Compound	Space group	Theory	Result
RhCoY2	P4/mmm, no. 123	r²SCAN	Y 4d PDOS at EF (states/eV/Y atom) 0.13; Co 3d PDOS at EF (states/eV/Co atom) 0.040; Rh 4d PDOS at EF (states/eV/Rh atom) 0.24
IrSc3C4	C2/m, no. 12	r²SCAN	Sc 3d PDOS at EF (states/eV/Sc atom) 0.20; Ir 5d PDOS at EF (states/eV/Ir atom) 0.22; C 2p PDOS at EF (states/eV/C atom) 0.12
AuPdCaBa	R3m, no. 160	r²SCAN	Ba 5d PDOS at EF (states/eV/Ba atom) 0.65; Ca 3d PDOS at EF (states/eV/Ca atom) 0.32; Pd 4d PDOS at EF (states/eV/Pd atom) 0.069; Au 5d PDOS at EF (states/eV/Au atom) 0.027
InPtRh2Sc4	R-3m, no. 166	r²SCAN	Sc 3d PDOS at EF (states/eV/Sc atom) 0.42; Rh 4d PDOS at EF (states/eV/Rh atom) 0.63; Pt 5d PDOS at EF (states/eV/Pt atom) 0.28; In 5s PDOS at EF (states/eV/In atom) 0.070; In 5p PDOS at EF (states/eV/In atom) 0.53
Ni2Zr2P3	C2/m, no. 12	r²SCAN	Zr 4d PDOS at EF (states/eV/Zr atom) 0.45; Ni 3d PDOS at EF (states/eV/Ni atom) 0.44; P 3p PDOS at EF (states/eV/P atom) 0.20
CoLa3Si3	C2/m, no. 12	r²SCAN	La 5d PDOS at EF (states/eV/La atom) 0.64; La 4f PDOS at EF (states/eV/La atom) 0.063; Co 3d PDOS at EF (states/eV/Co atom) 0.59; Si 3p PDOS at EF (states/eV/Si atom) 0.22
PtBaSi2	R-3m, no. 166	r²SCAN	Ba 5d PDOS at EF (states/eV/Ba atom) 0.41; Pt 5d PDOS at EF (states/eV/Pt atom) 0.15; Si 3p PDOS at EF (states/eV/Si atom) 0.29
Nb4Zr2C3P3	C2/c, no. 15	r²SCAN	Zr 4d PDOS at EF (states/eV/Zr atom) 0.29; Nb 4d PDOS at EF (states/eV/Nb atom) 0.48; C 2p PDOS at EF (states/eV/C atom) 0.060; P 3p PDOS at EF (states/eV/P atom) 0.083
ZnSrAs2	Pnma, no. 62	r²SCAN	Sr 4d PDOS at EF (states/eV/Sr atom) 0.088; Zn 3d PDOS at EF (states/eV/Zn atom) 0.001; As 4s PDOS at EF (states/eV/As atom) 0.003; As 4p PDOS at EF (states/eV/As atom) 0.067
GaCuMgCa	C2/m, no. 12	r²SCAN	Ca 3d PDOS at EF (states/eV/Ca atom) 0.34; Cu 3d PDOS at EF (states/eV/Cu atom) 0.055; Ga 4s PDOS at EF (states/eV/Ga atom) 0.036; Ga 4p PDOS at EF (states/eV/Ga atom) 0.57
In7Cu4Y3	C2/m, no. 12	r²SCAN	Y 4d PDOS at EF (states/eV/Y atom) 0.64; Cu 3d PDOS at EF (states/eV/Cu atom) 0.077; In 5s PDOS at EF (states/eV/In atom) 0.028; In 5p PDOS at EF (states/eV/In atom) 0.22
InAg2Ho	Fm-3m, no. 225	r²SCAN	Ho 5d PDOS at EF (states/eV/Ho atom) 0.72; Ag 4d PDOS at EF (states/eV/Ag atom) 0.046; In 5s PDOS at EF (states/eV/In atom) 0.019; In 5p PDOS at EF (states/eV/In atom) 0.32
rock salt hafnium monocarbide	Fm-3m, no. 225	r²SCAN	Hf 5d PDOS at EF (states/eV/Hf atom) 0.075; C 2p PDOS at EF (states/eV/C atom) 0.15
La2RhAu3Zn4	P-4m2	r²SCAN	La 5d PDOS at EF (states/eV/La atom) 0.98; La 4f PDOS at EF (states/eV/La atom) 0.13; Rh 4d PDOS at EF (states/eV/Rh atom) 0.37; Au 5d PDOS at EF (states/eV/Au atom) 0.067; Zn 3d PDOS at EF (states/eV/Zn atom) 0.009
Ba2AuIn2	C2/m	r²SCAN	Ba 5d PDOS at EF (states/eV/Ba atom) 0.66; Au 5d PDOS at EF (states/eV/Au atom) 0.11; In 5s PDOS at EF (states/eV/In atom) 0.036; In 5p PDOS at EF (states/eV/In atom) 0.97
Ru6Ti5Hf	Immm, no. 71	r²SCAN	Hf 5d PDOS at EF (states/eV/Hf atom) 0.13; Ti 3d PDOS at EF (states/eV/Ti atom) 0.21; Ru 4d PDOS at EF (states/eV/Ru atom) 0.10